Relaxed structures from a DFT study of the Mo adatom on Si-terminated C11b MoSi2(112)

They can include metastable forms and reference structures, such as a clean host or a free molecule. Learned potentials proposed many of the starting structures, and made any amorphous part.

The clean face (4 Mo and 10 Si atoms), relaxed in r2SCAN with the first 6 atoms held:
14
Lattice="4.5174 0 0 0 4.528 0 0 0 24" pbc="T T F"
Si 3.382 2.264 6.5
Si 2.228 0 7.168
Mo 1.113 2.264 7.814
Si 4.516 0 8.459
Si 3.362 2.264 9.128
Mo 2.248 0 9.773
Si 1.118 2.26 10.417
Si 4.493 0 11.091
Mo 3.374 2.266 11.735
Si 2.224 4.517 12.316
Si 1.126 2.286 13.194
Mo 4.462 0.004 13.643
Si 3.393 2.334 14.314
Si 2.143 0.305 14.753

A slab (20 Mo and 50 Si atoms), relaxed in r2SCAN with the first 30 atoms held:
70
Lattice="4.5174 -9.056 0 9.0347 4.528 0 0 0 24" pbc="T T F"
Si 7.899 -6.792 6.5
Si 3.382 -2.264 6.5
Si 7.899 -2.264 6.5
Si 12.417 -2.264 6.5
Si 7.899 2.264 6.5
Si 6.745 -4.528 7.168
Si 11.262 -4.528 7.168
Si 2.228 0 7.168
Si 6.745 0 7.168
Si 11.262 0 7.168
Mo 5.631 -6.792 7.814
Mo 5.631 -2.264 7.814
Mo 10.148 -2.264 7.814
Mo 5.631 2.264 7.814
Mo 10.148 2.264 7.814
Si 4.516 -4.528 8.459
Si 9.034 -4.528 8.459
Si -0.001 0 8.459
Si 4.516 0 8.459
Si 9.034 0 8.459
Si 7.88 -6.792 9.128
Si 3.362 -2.264 9.128
Si 7.88 -2.264 9.128
Si 12.397 -2.264 9.128
Si 7.88 2.264 9.128
Mo 6.765 -4.528 9.773
Mo 11.283 -4.528 9.773
Mo 2.248 0 9.773
Mo 6.765 0 9.773
Mo 11.283 0 9.773
Si 5.635 -6.797 10.414
Si 5.635 -2.269 10.414
Si 10.152 -2.269 10.414
Si 5.635 2.259 10.414
Si 10.152 2.259 10.414
Si 4.493 -4.529 11.09
Si 9.01 -4.529 11.09
Si 13.527 -4.529 11.09
Si 4.493 -0.001 11.09
Si 9.01 -0.001 11.09
Mo 7.892 -6.791 11.736
Mo 3.374 -2.263 11.736
Mo 7.892 -2.263 11.736
Mo 12.409 -2.263 11.736
Mo 7.892 2.265 11.736
Si 6.742 -4.541 12.314
Si 11.259 -4.541 12.314
Si 2.224 -0.013 12.314
Si 6.742 -0.013 12.314
Si 11.259 -0.013 12.314
Si 5.644 -6.77 13.191
Si 1.127 -2.242 13.191
Si 5.644 -2.242 13.191
Si 10.161 -2.242 13.191
Si 5.644 2.286 13.191
Mo 4.462 -4.526 13.644
Mo 8.98 -4.526 13.644
Mo 13.497 -4.526 13.644
Mo 4.462 0.002 13.644
Mo 8.98 0.002 13.644
Si 3.399 -6.722 14.316
Si 7.916 -6.722 14.316
Si 3.399 -2.194 14.316
Si 7.916 -2.194 14.316
Si 7.916 2.334 14.316
Si 2.14 -4.208 14.748
Si 6.658 -4.208 14.748
Si 11.175 -4.208 14.748
Si 2.14 0.32 14.748
Si 6.658 0.32 14.748

A slab (21 Mo and 50 Si atoms), relaxed in r2SCAN with the first 30 atoms held:
71
Lattice="4.5174 -9.056 0 9.0347 4.528 0 0 0 24" pbc="T T F"
Si 7.899 -6.792 6.5
Si 3.382 -2.264 6.5
Si 7.899 -2.264 6.5
Si 12.417 -2.264 6.5
Si 7.899 2.264 6.5
Si 6.745 -4.528 7.168
Si 11.262 -4.528 7.168
Si 2.228 0 7.168
Si 6.745 0 7.168
Si 11.262 0 7.168
Mo 5.631 -6.792 7.814
Mo 5.631 -2.264 7.814
Mo 10.148 -2.264 7.814
Mo 5.631 2.264 7.814
Mo 10.148 2.264 7.814
Si 4.516 -4.528 8.459
Si 9.034 -4.528 8.459
Si -0.001 0 8.459
Si 4.516 0 8.459
Si 9.034 0 8.459
Si 7.88 -6.792 9.128
Si 3.362 -2.264 9.128
Si 7.88 -2.264 9.128
Si 12.397 -2.264 9.128
Si 7.88 2.264 9.128
Mo 6.765 -4.528 9.773
Mo 11.283 -4.528 9.773
Mo 2.248 0 9.773
Mo 6.765 0 9.773
Mo 11.283 0 9.773
Si 5.633 -6.791 10.42
Si 5.64 -2.27 10.416
Si 10.157 -2.264 10.421
Si 5.626 2.259 10.41
Si 10.149 2.265 10.389
Si 4.489 -4.522 11.093
Si 9.015 -4.529 11.093
Si 13.53 -4.52 11.095
Si 4.494 -0.006 11.091
Si 9.013 -0.007 11.095
Mo 7.888 -6.795 11.737
Mo 3.373 -2.259 11.71
Mo 7.89 -2.279 11.73
Mo 12.399 -2.248 11.735
Mo 7.891 2.267 11.773
Si 6.739 -4.553 12.314
Si 11.277 -4.531 12.32
Si 6.76 -0.019 12.313
Si 11.264 0.001 12.35
Si 2.227 0.017 12.351
Si 1.128 -2.259 13.032
Si 5.653 -6.795 13.25
Si 5.652 -2.252 13.203
Si 10.158 -2.252 13.19
Si 5.622 2.283 13.175
Mo 4.469 -4.524 13.643
Mo 8.987 -4.53 13.643
Mo 13.512 -4.51 13.64
Mo 4.483 0.004 13.637
Mo 9 -0.016 13.633
Si 3.378 -6.757 14.306
Si 7.883 -6.784 14.31
Si 3.38 -2.24 14.28
Si 7.923 -2.211 14.321
Si 8 2.302 14.461
Si 6.667 -4.297 14.749
Si 11.194 -4.347 14.748
Si 6.681 0.187 14.735
Si 2.192 -0.065 14.876
Si 11.217 0.143 14.866
Mo 1.215 -2.219 15.505

A slab (21 Mo and 50 Si atoms), relaxed in r2SCAN with the first 30 atoms held:
71
Lattice="4.5174 -9.056 0 9.0347 4.528 0 0 0 24" pbc="T T F"
Si 7.899 -6.792 6.5
Si 3.382 -2.264 6.5
Si 7.899 -2.264 6.5
Si 12.417 -2.264 6.5
Si 7.899 2.264 6.5
Si 6.745 -4.528 7.168
Si 11.262 -4.528 7.168
Si 2.228 0 7.168
Si 6.745 0 7.168
Si 11.262 0 7.168
Mo 5.631 -6.792 7.814
Mo 5.631 -2.264 7.814
Mo 10.148 -2.264 7.814
Mo 5.631 2.264 7.814
Mo 10.148 2.264 7.814
Si 4.516 -4.528 8.459
Si 9.034 -4.528 8.459
Si -0.001 0 8.459
Si 4.516 0 8.459
Si 9.034 0 8.459
Si 7.88 -6.792 9.128
Si 3.362 -2.264 9.128
Si 7.88 -2.264 9.128
Si 12.397 -2.264 9.128
Si 7.88 2.264 9.128
Mo 6.765 -4.528 9.773
Mo 11.283 -4.528 9.773
Mo 2.248 0 9.773
Mo 6.765 0 9.773
Mo 11.283 0 9.773
Si 5.626 -6.786 10.397
Si 5.639 -2.265 10.427
Si 10.162 -2.266 10.437
Si 5.633 2.261 10.418
Si 10.153 2.263 10.42
Si 4.489 -4.518 11.081
Si 9.013 -4.515 11.087
Si 13.517 -4.535 11.066
Si 4.494 0.002 11.102
Si 9.019 -0.014 11.101
Mo 7.87 -6.8 11.742
Mo 3.371 -2.255 11.73
Mo 7.867 -2.253 11.726
Mo 7.887 2.258 11.722
Mo 12.412 -2.274 11.756
Si 6.744 -4.538 12.331
Si 2.221 0.032 12.319
Si 6.741 -0.01 12.32
Si 11.263 -4.533 12.352
Si 11.271 0.002 12.355
Si 5.607 -6.772 13.077
Si 5.641 -2.236 13.169
Si 10.15 2.224 13.159
Si 5.638 2.271 13.176
Si 10.361 -2.278 13.37
Mo 4.486 -4.532 13.614
Mo 9.001 -4.53 13.596
Mo 13.486 -4.531 13.628
Mo 8.991 0.016 13.636
Mo 4.446 0.005 13.657
Si 7.912 -6.73 14.336
Si 3.418 -2.386 14.312
Si 8.014 -2.185 14.279
Si 7.896 2.323 14.305
Si 2.128 -0.45 14.723
Si 6.663 0.283 14.741
Mo 3.622 -6.915 14.792
Si 6.763 -4.102 14.773
Si 11.201 -0.384 14.821
Si 11.11 -4.285 14.877
Si 5.817 -6.095 15.586

A slab (21 Mo and 50 Si atoms), relaxed in r2SCAN with the first 30 atoms held:
71
Lattice="4.5174 -9.056 0 9.0347 4.528 0 0 0 24" pbc="T T F"
Si 7.899 -6.792 6.5
Si 3.382 -2.264 6.5
Si 7.899 -2.264 6.5
Si 12.417 -2.264 6.5
Si 7.899 2.264 6.5
Si 6.745 -4.528 7.168
Si 11.262 -4.528 7.168
Si 2.228 0 7.168
Si 6.745 0 7.168
Si 11.262 0 7.168
Mo 5.631 -6.792 7.814
Mo 5.631 -2.264 7.814
Mo 10.148 -2.264 7.814
Mo 5.631 2.264 7.814
Mo 10.148 2.264 7.814
Si 4.516 -4.528 8.459
Si 9.034 -4.528 8.459
Si -0.001 0 8.459
Si 4.516 0 8.459
Si 9.034 0 8.459
Si 7.88 -6.792 9.128
Si 3.362 -2.264 9.128
Si 7.88 -2.264 9.128
Si 12.397 -2.264 9.128
Si 7.88 2.264 9.128
Mo 6.765 -4.528 9.773
Mo 11.283 -4.528 9.773
Mo 2.248 0 9.773
Mo 6.765 0 9.773
Mo 11.283 0 9.773
Si 5.643 -6.791 10.422
Si 5.638 -2.268 10.431
Si 10.158 -2.268 10.415
Si 5.644 2.26 10.418
Si 10.157 2.258 10.423
Si 9.004 -4.529 10.978
Si 4.494 -4.526 11.099
Si 13.522 -4.529 11.097
Si 4.487 -0.001 11.109
Si 9.002 -0.003 11.094
Mo 3.366 -2.255 11.747
Mo 7.886 -2.268 11.75
Mo 12.411 -2.266 11.725
Mo 7.897 2.258 11.729
Mo 7.893 -6.784 11.772
Si 2.215 -0.009 12.322
Si 6.734 -0.033 12.324
Si 11.24 -0.022 12.308
Si 6.723 -4.51 12.354
Si 11.286 -4.523 12.376
Si 10.156 -2.253 13.139
Si 5.65 2.274 13.106
Si 5.666 -6.756 13.248
Si 10.136 2.281 13.196
Si 5.691 -2.262 13.302
Mo 9.011 -4.522 13.52
Mo 4.432 -4.529 13.638
Mo 13.492 -4.524 13.663
Mo 4.459 0.017 13.672
Mo 8.965 -0.012 13.655
Si 3.404 -2.19 14.315
Si 12.384 -2.227 14.285
Si 7.872 2.364 14.306
Si 7.948 -6.692 14.472
Si 7.913 -2.281 14.459
Si 2.123 -4.185 14.726
Si 2.123 0.303 14.745
Si 6.667 0.317 14.753
Si 11.135 -4.182 15.023
Si 6.353 -4.43 15.103
Mo 8.615 -4.456 15.805

A slab (21 Mo and 50 Si atoms), relaxed in r2SCAN with the first 30 atoms held:
71
Lattice="4.5174 -9.056 0 9.0347 4.528 0 0 0 24" pbc="T T F"
Si 7.899 -6.792 6.5
Si 3.382 -2.264 6.5
Si 7.899 -2.264 6.5
Si 12.417 -2.264 6.5
Si 7.899 2.264 6.5
Si 6.745 -4.528 7.168
Si 11.262 -4.528 7.168
Si 2.228 0 7.168
Si 6.745 0 7.168
Si 11.262 0 7.168
Mo 5.631 -6.792 7.814
Mo 5.631 -2.264 7.814
Mo 10.148 -2.264 7.814
Mo 5.631 2.264 7.814
Mo 10.148 2.264 7.814
Si 4.516 -4.528 8.459
Si 9.034 -4.528 8.459
Si -0.001 0 8.459
Si 4.516 0 8.459
Si 9.034 0 8.459
Si 7.88 -6.792 9.128
Si 3.362 -2.264 9.128
Si 7.88 -2.264 9.128
Si 12.397 -2.264 9.128
Si 7.88 2.264 9.128
Mo 6.765 -4.528 9.773
Mo 11.283 -4.528 9.773
Mo 2.248 0 9.773
Mo 6.765 0 9.773
Mo 11.283 0 9.773
Si 5.638 -6.79 10.414
Si 5.634 -2.258 10.43
Si 10.149 -2.258 10.365
Si 5.651 2.258 10.43
Si 10.149 2.261 10.419
Si 8.999 -4.542 10.993
Si 4.493 -4.527 11.097
Si 13.525 -4.531 11.102
Si 4.502 0.001 11.102
Si 8.995 0.007 11.091
Mo 7.879 -6.787 11.742
Mo 12.401 -2.265 11.715
Mo 7.893 2.282 11.739
Mo 3.361 -2.271 11.751
Mo 7.891 -2.278 11.752
Si 2.232 0.009 12.329
Si 11.261 -0.015 12.331
Si 6.725 -4.517 12.368
Si 11.275 -4.535 12.373
Si 6.766 0.001 12.49
Si 10.144 -2.265 12.931
Si 5.641 -6.788 13.166
Si 5.649 -2.235 13.233
Si 5.651 2.249 13.178
Si 10.14 2.277 13.182
Mo 4.473 -4.552 13.646
Mo 8.979 -4.505 13.561
Mo 4.406 0.021 13.614
Mo 9.057 -0.02 13.62
Mo 13.48 -4.511 13.67
Si 12.416 -2.262 14.288
Si 3.431 -2.231 14.308
Si 7.931 -6.804 14.356
Si 7.828 -2.111 14.421
Si 7.883 2.121 14.351
Si 2.219 -4.293 14.809
Si 2.123 -0.098 14.77
Si 11.145 -4.962 14.978
Si 6.622 -4.745 14.979
Si 10.171 -1.87 15.378
Mo 8.875 -3.993 15.825

A slab (21 Mo and 50 Si atoms), relaxed in r2SCAN with the first 30 atoms held:
71
Lattice="4.5174 -9.056 0 9.0347 4.528 0 0 0 24" pbc="T T F"
Si 7.899 -6.792 6.5
Si 3.382 -2.264 6.5
Si 7.899 -2.264 6.5
Si 12.417 -2.264 6.5
Si 7.899 2.264 6.5
Si 6.745 -4.528 7.168
Si 11.262 -4.528 7.168
Si 2.228 0 7.168
Si 6.745 0 7.168
Si 11.262 0 7.168
Mo 5.631 -6.792 7.814
Mo 5.631 -2.264 7.814
Mo 10.148 -2.264 7.814
Mo 5.631 2.264 7.814
Mo 10.148 2.264 7.814
Si 4.516 -4.528 8.459
Si 9.034 -4.528 8.459
Si -0.001 0 8.459
Si 4.516 0 8.459
Si 9.034 0 8.459
Si 7.88 -6.792 9.128
Si 3.362 -2.264 9.128
Si 7.88 -2.264 9.128
Si 12.397 -2.264 9.128
Si 7.88 2.264 9.128
Mo 6.765 -4.528 9.773
Mo 11.283 -4.528 9.773
Mo 2.248 0 9.773
Mo 6.765 0 9.773
Mo 11.283 0 9.773
Si 5.637 -6.792 10.41
Si 5.631 -2.262 10.41
Si 10.159 -2.261 10.413
Si 5.643 2.259 10.419
Si 10.151 2.263 10.415
Si 8.994 -0.003 11.018
Si 4.486 -4.528 11.089
Si 9.015 -4.528 11.082
Si 13.531 -4.529 11.092
Si 4.499 -0.005 11.11
Mo 7.904 -6.791 11.736
Mo 3.363 -2.27 11.745
Mo 7.878 -2.282 11.707
Mo 12.408 -2.25 11.74
Mo 7.894 2.259 11.777
Si 6.744 -4.514 12.306
Si 11.266 -4.526 12.321
Si 2.236 -0.005 12.328
Si 6.742 -0.016 12.389
Si 11.269 0.001 12.367
Si 10.148 -2.261 13.15
Si 5.667 -6.78 13.182
Si 5.624 -2.264 13.165
Si 1.12 -2.242 13.229
Si 5.632 2.248 13.166
Mo 4.483 -8.988 13.624
Mo 8.982 -4.516 13.633
Mo 8.986 -0.036 13.6
Mo 4.473 -4.525 13.653
Mo 4.476 -0.011 13.674
Si 7.948 -6.798 14.315
Si 3.366 -2.277 14.321
Si 7.89 -2.301 14.277
Si 12.393 -2.218 14.311
Si 7.866 2.46 14.413
Si 6.685 -4.715 14.752
Si 11.198 -4.337 14.773
Si 2.173 0.152 14.781
Si 6.749 -0.234 15.035
Si 11.255 -0.027 15.022
Mo 8.938 0.811 15.765

A slab (21 Mo and 50 Si atoms), relaxed in r2SCAN with the first 30 atoms held:
71
Lattice="4.5174 -9.056 0 9.0347 4.528 0 0 0 24" pbc="T T F"
Si 7.899 -6.792 6.5
Si 3.382 -2.264 6.5
Si 7.899 -2.264 6.5
Si 12.417 -2.264 6.5
Si 7.899 2.264 6.5
Si 6.745 -4.528 7.168
Si 11.262 -4.528 7.168
Si 2.228 0 7.168
Si 6.745 0 7.168
Si 11.262 0 7.168
Mo 5.631 -6.792 7.814
Mo 5.631 -2.264 7.814
Mo 10.148 -2.264 7.814
Mo 5.631 2.264 7.814
Mo 10.148 2.264 7.814
Si 4.516 -4.528 8.459
Si 9.034 -4.528 8.459
Si -0.001 0 8.459
Si 4.516 0 8.459
Si 9.034 0 8.459
Si 7.88 -6.792 9.128
Si 3.362 -2.264 9.128
Si 7.88 -2.264 9.128
Si 12.397 -2.264 9.128
Si 7.88 2.264 9.128
Mo 6.765 -4.528 9.773
Mo 11.283 -4.528 9.773
Mo 2.248 0 9.773
Mo 6.765 0 9.773
Mo 11.283 0 9.773
Si 5.652 -6.798 10.437
Si 5.626 -2.268 10.373
Si 10.15 -2.264 10.355
Si 5.644 2.269 10.428
Si 10.139 2.263 10.401
Si 9.001 -4.519 10.986
Si 4.491 -4.546 11.101
Si 13.535 -4.523 11.112
Si 4.489 0.008 11.099
Si 9.021 -0.002 11.099
Mo 3.35 -2.273 11.712
Mo 7.868 -2.264 11.747
Mo 12.406 -2.268 11.733
Mo 7.903 2.265 11.726
Mo 7.896 -6.779 11.781
Si 2.237 -0.003 12.339
Si 11.276 -0.021 12.344
Si 6.753 0.09 12.335
Si 6.749 -4.582 12.376
Si 11.302 -4.535 12.378
Si 5.511 -2.317 12.943
Si 10.123 -2.266 12.889
Si 5.671 2.246 13.193
Si 10.161 2.264 13.208
Si 5.676 -6.767 13.32
Mo 9.037 -4.502 13.545
Mo 4.481 -0.029 13.627
Mo 4.469 -4.517 13.659
Mo 13.498 -4.533 13.67
Mo 9.039 -0.027 13.66
Si 12.352 -2.301 14.316
Si 3.392 -2.194 14.309
Si 7.925 2.154 14.325
Si 8.049 -6.771 14.545
Si 6.855 -1.036 14.47
Si 6.779 -3.601 14.708
Si 2.201 -4.246 14.775
Si 2.176 0.17 14.763
Si 11.213 -4.93 15.012
Si 9.853 -2.336 15.224
Mo 8.871 -4.554 15.855

A slab (21 Mo and 50 Si atoms), relaxed in r2SCAN with the first 30 atoms held:
71
Lattice="4.5174 -9.056 0 9.0347 4.528 0 0 0 24" pbc="T T F"
Si 7.899 -6.792 6.5
Si 3.382 -2.264 6.5
Si 7.899 -2.264 6.5
Si 12.417 -2.264 6.5
Si 7.899 2.264 6.5
Si 6.745 -4.528 7.168
Si 11.262 -4.528 7.168
Si 2.228 0 7.168
Si 6.745 0 7.168
Si 11.262 0 7.168
Mo 5.631 -6.792 7.814
Mo 5.631 -2.264 7.814
Mo 10.148 -2.264 7.814
Mo 5.631 2.264 7.814
Mo 10.148 2.264 7.814
Si 4.516 -4.528 8.459
Si 9.034 -4.528 8.459
Si -0.001 0 8.459
Si 4.516 0 8.459
Si 9.034 0 8.459
Si 7.88 -6.792 9.128
Si 3.362 -2.264 9.128
Si 7.88 -2.264 9.128
Si 12.397 -2.264 9.128
Si 7.88 2.264 9.128
Mo 6.765 -4.528 9.773
Mo 11.283 -4.528 9.773
Mo 2.248 0 9.773
Mo 6.765 0 9.773
Mo 11.283 0 9.773
Si 5.642 -6.795 10.408
Si 5.633 -2.264 10.408
Si 10.151 -2.26 10.405
Si 5.638 2.265 10.415
Si 10.161 2.255 10.421
Si 4.491 -4.537 11.02
Si 9.014 -4.524 11.072
Si 13.532 -4.531 11.086
Si 4.494 0.01 11.104
Si 9.013 0 11.112
Mo 7.882 -2.255 11.738
Mo 12.403 -2.277 11.712
Mo 7.905 2.263 11.74
Mo 7.887 -6.782 11.758
Mo 3.384 -2.275 11.791
Si 11.27 -4.511 12.306
Si 2.227 -0.027 12.308
Si 6.746 -0.005 12.32
Si 6.785 -4.516 12.368
Si 11.238 -0.007 12.387
Si 5.632 -6.776 13.14
Si 10.132 -2.27 13.108
Si 5.661 -2.244 13.195
Si 10.167 2.236 13.232
Si 5.646 2.28 13.162
Mo 4.465 -4.556 13.553
Mo 9.031 -4.513 13.61
Mo 13.518 -4.524 13.634
Mo 8.966 -0.021 13.668
Mo 4.462 0.053 13.655
Si 12.431 -2.311 14.268
Si 7.929 2.265 14.303
Si 7.791 -6.541 14.399
Si 7.904 -2.351 14.374
Si 3.411 -2.143 14.399
Si 11.206 -4.721 14.75
Si 2.177 0.292 14.723
Si 6.683 0.152 14.756
Mo 6.395 -4.281 15.017
Si 11.201 -0.381 14.962
Si 4 -3.791 15.988

A slab (21 Mo and 50 Si atoms), relaxed in r2SCAN with the first 30 atoms held:
71
Lattice="4.5174 -9.056 0 9.0347 4.528 0 0 0 24" pbc="T T F"
Si 7.899 -6.792 6.5
Si 3.382 -2.264 6.5
Si 7.899 -2.264 6.5
Si 12.417 -2.264 6.5
Si 7.899 2.264 6.5
Si 6.745 -4.528 7.168
Si 11.262 -4.528 7.168
Si 2.228 0 7.168
Si 6.745 0 7.168
Si 11.262 0 7.168
Mo 5.631 -6.792 7.814
Mo 5.631 -2.264 7.814
Mo 10.148 -2.264 7.814
Mo 5.631 2.264 7.814
Mo 10.148 2.264 7.814
Si 4.516 -4.528 8.459
Si 9.034 -4.528 8.459
Si -0.001 0 8.459
Si 4.516 0 8.459
Si 9.034 0 8.459
Si 7.88 -6.792 9.128
Si 3.362 -2.264 9.128
Si 7.88 -2.264 9.128
Si 12.397 -2.264 9.128
Si 7.88 2.264 9.128
Mo 6.765 -4.528 9.773
Mo 11.283 -4.528 9.773
Mo 2.248 0 9.773
Mo 6.765 0 9.773
Mo 11.283 0 9.773
Si 5.637 -6.791 10.41
Si 5.643 -2.259 10.414
Si 10.16 -2.26 10.429
Si 5.634 2.266 10.41
Si 10.153 2.26 10.405
Si 4.491 -4.516 11.019
Si 9.015 -4.529 11.075
Si 13.532 -4.53 11.089
Si 4.493 0.002 11.097
Si 9.012 -0.01 11.111
Mo 7.889 -6.799 11.743
Mo 3.369 -2.252 11.722
Mo 7.894 2.253 11.73
Mo 3.386 -6.783 11.784
Mo 7.886 -2.265 11.766
Si 11.264 -4.504 12.313
Si 2.227 0.001 12.306
Si 6.746 0.003 12.314
Si 6.789 -4.536 12.362
Si 11.237 -0.021 12.386
Si 10.141 2.24 13.113
Si 5.665 -6.79 13.189
Si 5.636 -2.258 13.182
Si 10.148 -2.264 13.244
Si 5.644 2.253 13.16
Mo 4.459 -4.497 13.551
Mo 9.022 -4.536 13.602
Mo 9.013 4.488 13.633
Mo 4.446 0.018 13.664
Mo 8.969 -0.016 13.668
Si 3.381 -2.258 14.273
Si 7.929 2.215 14.307
Si 7.866 -6.665 14.373
Si 7.814 -2.451 14.408
Si 12.428 -2.418 14.39
Si 11.19 -4.839 14.745
Si 2.168 -0.006 14.749
Si 6.692 -0.077 14.75
Mo 6.408 -4.657 15.002
Si 2.172 -4.23 14.966
Si 4.039 -5.325 15.976

A slab (21 Mo and 50 Si atoms), relaxed in r2SCAN with the first 30 atoms held:
71
Lattice="4.5174 -9.056 0 9.0347 4.528 0 0 0 24" pbc="T T F"
Si 7.899 -6.792 6.5
Si 3.382 -2.264 6.5
Si 7.899 -2.264 6.5
Si 12.417 -2.264 6.5
Si 7.899 2.264 6.5
Si 6.745 -4.528 7.168
Si 11.262 -4.528 7.168
Si 2.228 0 7.168
Si 6.745 0 7.168
Si 11.262 0 7.168
Mo 5.631 -6.792 7.814
Mo 5.631 -2.264 7.814
Mo 10.148 -2.264 7.814
Mo 5.631 2.264 7.814
Mo 10.148 2.264 7.814
Si 4.516 -4.528 8.459
Si 9.034 -4.528 8.459
Si -0.001 0 8.459
Si 4.516 0 8.459
Si 9.034 0 8.459
Si 7.88 -6.792 9.128
Si 3.362 -2.264 9.128
Si 7.88 -2.264 9.128
Si 12.397 -2.264 9.128
Si 7.88 2.264 9.128
Mo 6.765 -4.528 9.773
Mo 11.283 -4.528 9.773
Mo 2.248 0 9.773
Mo 6.765 0 9.773
Mo 11.283 0 9.773
Si 5.63 -6.8 10.359
Si 5.637 -2.263 10.417
Si 10.139 -2.261 10.394
Si 5.638 2.257 10.399
Si 10.157 2.256 10.403
Si 4.495 -4.521 11.071
Si 9.009 -4.52 11.064
Si 4.488 0.003 11.105
Si 9.006 -0.002 11.089
Si 9.016 4.506 11.068
Mo 7.89 -6.792 11.728
Mo 7.893 2.259 11.73
Mo 3.392 -2.263 11.762
Mo 7.887 -2.25 11.763
Mo 12.407 -2.269 11.756
Si 6.744 -4.559 12.307
Si 11.262 -4.533 12.308
Si 2.232 -0.021 12.346
Si 6.731 -0.018 12.339
Si 11.255 -0.005 12.332
Si 5.621 -6.832 12.965
Si 10.148 -2.244 13.114
Si 5.656 2.293 13.136
Si 5.656 -2.221 13.249
Si 10.153 2.276 13.156
Mo 4.496 -4.573 13.62
Mo 8.988 -4.516 13.601
Mo 13.504 -4.547 13.592
Mo 8.97 0.023 13.643
Mo 4.418 0.056 13.691
Si 7.901 -6.66 14.327
Si 3.41 -2.231 14.329
Si 7.926 2.343 14.307
Si 12.4 -2.237 14.377
Si 8.043 -2.128 14.473
Si 11.215 -4.377 14.761
Si 2.161 -4.275 14.794
Mo 6.722 -4.16 14.816
Si 6.639 0.399 14.778
Si 2.082 0.345 14.867
Si 5.676 -6.387 15.494

A slab (21 Mo and 50 Si atoms), relaxed in r2SCAN with the first 30 atoms held:
71
Lattice="4.5174 -9.056 0 9.0347 4.528 0 0 0 24" pbc="T T F"
Si 7.899 -6.792 6.5
Si 3.382 -2.264 6.5
Si 7.899 -2.264 6.5
Si 12.417 -2.264 6.5
Si 7.899 2.264 6.5
Si 6.745 -4.528 7.168
Si 11.262 -4.528 7.168
Si 2.228 0 7.168
Si 6.745 0 7.168
Si 11.262 0 7.168
Mo 5.631 -6.792 7.814
Mo 5.631 -2.264 7.814
Mo 10.148 -2.264 7.814
Mo 5.631 2.264 7.814
Mo 10.148 2.264 7.814
Si 4.516 -4.528 8.459
Si 9.034 -4.528 8.459
Si -0.001 0 8.459
Si 4.516 0 8.459
Si 9.034 0 8.459
Si 7.88 -6.792 9.128
Si 3.362 -2.264 9.128
Si 7.88 -2.264 9.128
Si 12.397 -2.264 9.128
Si 7.88 2.264 9.128
Mo 6.765 -4.528 9.773
Mo 11.283 -4.528 9.773
Mo 2.248 0 9.773
Mo 6.765 0 9.773
Mo 11.283 0 9.773
Si 5.63 -6.787 10.387
Si 5.618 -2.269 10.383
Si 10.158 -2.275 10.395
Si 5.615 2.252 10.382
Si 10.16 2.266 10.351
Si 13.541 -4.525 11.044
Si 4.494 -4.509 11.104
Si 9.007 -4.529 11.085
Si 4.496 -0.009 11.097
Si 9.012 -0.011 11.075
Mo 7.896 -6.797 11.736
Mo 7.902 -2.26 11.72
Mo 7.875 2.261 11.708
Mo 3.37 -2.269 11.786
Mo 12.415 -2.261 11.803
Si 11.236 -4.583 12.294
Si 6.756 -4.54 12.325
Si 6.74 0.004 12.339
Si 11.284 -0.07 12.36
Si 2.255 0.057 12.362
Si 10.049 2.186 12.846
Si 5.66 -6.749 13.048
Si 5.708 -2.25 13.049
Si 10.078 -2.2 13.095
Si 5.642 2.302 13.194
Mo 13.485 -4.497 13.536
Mo 8.978 -4.537 13.629
Mo 8.978 0.025 13.628
Mo 4.521 -4.504 13.66
Mo 4.496 0.012 13.654
Si 7.922 -2.155 14.319
Si 7.989 2.405 14.322
Si 7.914 -6.819 14.364
Si 11.187 -3.9 14.62
Si 2.176 -3.708 14.622
Mo 2.037 -1.079 14.581
Si 3.741 -6.701 14.669
Si 6.749 -4.199 14.755
Si 4.111 -2.31 14.808
Si 6.677 0.462 14.78
Si 5.869 -7.735 15.371

A slab (21 Mo and 50 Si atoms), relaxed in r2SCAN with the first 30 atoms held:
71
Lattice="4.5174 -9.056 0 9.0347 4.528 0 0 0 24" pbc="T T F"
Si 7.899 -6.792 6.5
Si 3.382 -2.264 6.5
Si 7.899 -2.264 6.5
Si 12.417 -2.264 6.5
Si 7.899 2.264 6.5
Si 6.745 -4.528 7.168
Si 11.262 -4.528 7.168
Si 2.228 0 7.168
Si 6.745 0 7.168
Si 11.262 0 7.168
Mo 5.631 -6.792 7.814
Mo 5.631 -2.264 7.814
Mo 10.148 -2.264 7.814
Mo 5.631 2.264 7.814
Mo 10.148 2.264 7.814
Si 4.516 -4.528 8.459
Si 9.034 -4.528 8.459
Si -0.001 0 8.459
Si 4.516 0 8.459
Si 9.034 0 8.459
Si 7.88 -6.792 9.128
Si 3.362 -2.264 9.128
Si 7.88 -2.264 9.128
Si 12.397 -2.264 9.128
Si 7.88 2.264 9.128
Mo 6.765 -4.528 9.773
Mo 11.283 -4.528 9.773
Mo 2.248 0 9.773
Mo 6.765 0 9.773
Mo 11.283 0 9.773
Si 5.626 -6.782 10.361
Si 5.632 -2.263 10.4
Si 10.146 -2.264 10.398
Si 5.64 2.269 10.399
Si 10.157 2.268 10.414
Si 4.49 -4.507 11.072
Si 9.004 -4.531 11.1
Si 13.527 -4.531 11.074
Si 4.497 -0.008 11.058
Si 9.014 -0.005 11.09
Mo 7.894 -6.791 11.732
Mo 7.895 -2.279 11.74
Mo 7.91 2.272 11.749
Mo 3.376 -2.265 11.754
Mo 12.401 -2.267 11.761
Si 6.746 -4.517 12.345
Si 11.249 -4.524 12.334
Si 2.229 0.031 12.304
Si 6.764 0.015 12.31
Si 11.242 0.024 12.332
Si 5.619 -6.762 12.974
Si 5.656 -2.29 13.124
Si 10.13 -2.304 13.149
Si 5.651 2.236 13.13
Si 1.15 -2.297 13.238
Mo 4.452 -4.526 13.598
Mo 13.521 -4.494 13.63
Mo 4.472 -0.006 13.589
Mo 8.986 -0.023 13.637
Mo 8.936 -4.583 13.69
Si 7.912 -6.934 14.336
Si 7.941 -2.335 14.334
Si 7.937 2.191 14.32
Si 12.435 -2.326 14.371
Si 3.528 -2.41 14.465
Si 6.651 -0.371 14.745
Si 11.177 -4.866 14.785
Mo 2.217 -0.385 14.803
Si 11.178 -0.339 14.771
Si 6.577 -4.926 14.869
Si 5.701 -7.248 15.529
